Calculated properties

HfZrO4 (Pc), (010) surface, 5.2 Å film | PBEsol (remark: doubtful: the cells may differ in a second way, such as a distortion that only some of them made, so their differences needn't come from the stated change) | surface energy 1.3 J/m^2
ZnO (10-10) surface, 11.2 Å film | PET-OMat-S+D3(BJ) (machine-learned potential) | surface energy 1.2 J/m^2
AlB2-type TiB2 (11-20) surface, 7.5 Å film | SevenNet-0 (machine-learned potential) | surface energy 3.3 J/m^2
PtAg (11-20) surface (P-6m2), 5.6 Å film | PET-OMat-S (machine-learned potential) | surface energy 1.4 J/m^2
anti-NiAs-type NbN (10-10) surface, 10.3 Å film | revPBE (remark: doubtful: it includes the strain energy of another functional's geometry) | surface energy 2.0 J/m^2
Ba2CdAs2 (Cmc21), (100) surface, 6.8 Å film | PBEsol | surface energy 0.8 J/m^2
RbAu (110) surface (Pm-3m), 17.8 Å film | TPSS (remark: doubtful: it includes the strain energy of another functional's geometry) | surface energy 0.1 J/m^2
LiTaO3 (Cmcm), (010) surface, 7.5 Å film | PET-OMat-S+D3(BJ) (machine-learned potential) | surface energy 2.9 J/m^2